r2SCAN run on InGaZnO₄ (amorphous, quench rate = 270 K/ps), O atom (bonded to 3 In and 1 Ga; 2.65 Å from the defect) at an O vacancy with one H 3.0 Å away (charge -1; as H on metal; the missing O was bonded to 1 In, 1 Ga and 1 Zn; the metals nearest to the vacant site are Zn at 1.6 Å, In at 2.0 Å, Ga at 2.5 Å, Zn at 3.1 Å and Zn at 3.5 Å) (remark: such values missed their lab check; a learned potential made the glass; it may ionize in a larger cell; metals trap two of the electrons, and in HSE06 such forms are almost never as stable as charge +1; includes a lasting rearrangement of the glass) finished: quadrupole coupling C_Q of ¹⁷O = -2.89 MHz, field-gradient asymmetry η = 0.46
r2SCAN run on amorphous ternary oxide containing indium and gallium in a mole ratio of 1 to 2, O atom (bonded to 1 In and 2 Ga; 3.78 Å from the defect) at an O vacancy holding two H (charge +2; as one H on metal and a hydroxyl; the missing O was bonded to 3 Ga; nearest metals Ga at 2.0 Å, Ga at 2.1 Å, Ga at 2.3 Å, Ga at 2.8 Å and Ga at 3.1 Å) (remark: such values missed their lab check; a learned potential made the glass) finished: quadrupole coupling C_Q of ¹⁷O = 4.28 MHz, field-gradient asymmetry η = 0.78
r2SCAN run on amorphous In-Ga-Zn oxide (In:Ga:Zn = 2:3:1), O atom (bonded to 2 Ga and 1 Zn; 3.73 Å from the defect) at interstitial H (charge +1; as a hydroxyl; nearest metals Ga at 2.4 Å, In at 2.5 Å, Ga at 2.5 Å, Ga at 2.8 Å and Ga at 3.0 Å) (remark: such values missed their lab check; a learned potential made the glass; includes a lasting rearrangement of the glass) finished: quadrupole coupling C_Q of ¹⁷O = 5.92 MHz, field-gradient asymmetry η = 0.39
LAK on r2SCAN geometries run on amorphous InGaZnO_x (In/Ga/Zn molar ratio 3/2/1), O atom (bonded to 1 In and 2 Ga; to 2 In and 2 Ga without the defect; 2.35 Å from the defect) at an O vacancy (charge +2; the missing O was bonded to 1 In, 1 Ga and 1 Zn; nearest metals Ga at 2.1 Å, Zn at 2.1 Å, In at 2.2 Å, Ga at 3.1 Å and Ga at 3.3 Å) (remark: such values missed their lab check; a learned potential made the glass) finished: quadrupole coupling C_Q of ¹⁷O = 3.58 MHz
r2SCAN run on amorphous ternary oxide containing indium and gallium in a mole ratio of 1 to 5, O atom (neighbours Ga at 1.84 Å (which has 4 O), Ga at 1.86 Å (5 O), Ga at 1.93 Å (4 O); 2.46 Å from the defect) at an O vacancy with two H 3.9 and 4.1 Å away (charge 0; as two H on metals; the missing O was bonded to 3 Ga; the metals nearest to the vacant site are Ga at 2.1 Å, Ga at 2.1 Å, Ga at 2.8 Å, Ga at 2.9 Å and Ga at 2.9 Å) (remark: such values missed their lab check; a learned potential made the glass; includes a lasting rearrangement of the glass) finished: quadrupole coupling C_Q of ¹⁷O = 5.01 MHz, field-gradient asymmetry η = 0.33
r2SCAN run on amorphous InGaZnO_x (In/Ga/Zn molar ratio 1/4/1), O atom (bonded to 1 In and 2 Ga; 2.96 Å from the defect) at an O vacancy holding two H (charge +2; as one H on metal and a hydroxyl; the missing O was bonded to 3 Ga; nearest metals Ga at 1.5 Å, Zn at 2.9 Å, Ga at 3.0 Å, Ga at 3.0 Å and Ga at 3.0 Å) (remark: such values missed their lab check; a learned potential made the glass; includes a lasting rearrangement of the glass) finished: quadrupole coupling C_Q of ¹⁷O = 3.41 MHz, field-gradient asymmetry η = 0.73
r2SCAN run on amorphous ternary oxide containing gallium and zinc in a mole ratio of 1 to 1, O atom (bonded to 2 Ga and 1 Zn at 1.85 to 2.03 Å), non-defective cell, melt-quench realization 4 (remark: such values missed their lab check; a learned potential made the glass) finished: quadrupole coupling C_Q of ¹⁷O = 3.30 MHz, field-gradient asymmetry η = 0.40
HSE06 on r2SCAN geometries run on amorphous Ga-Zn oxide (Ga:Zn = 2:1), O atom (bonded to 2 Ga and 1 Zn at 1.82 to 1.92 Å), defect-free, quenched sample 4 (remark: such values missed their lab check; a learned potential made the glass) finished: quadrupole coupling C_Q of ¹⁷O = 4.66 MHz
HSE06 on r2SCAN geometries run on amorphous ternary oxide containing gallium and zinc in a mole ratio of 5 to 1, O atom (bonded to 2 Ga and 1 Zn; 2.37 Å from the defect) at an O vacancy (charge +2; the missing O was bonded to 3 Ga; nearest metals Ga at 1.8 Å, Ga at 2.4 Å, Ga at 2.6 Å, Ga at 2.9 Å and Ga at 3.3 Å) (remark: such values missed their lab check; a learned potential made the glass; includes a lasting rearrangement of the glass) finished: quadrupole coupling C_Q of ¹⁷O = 6.09 MHz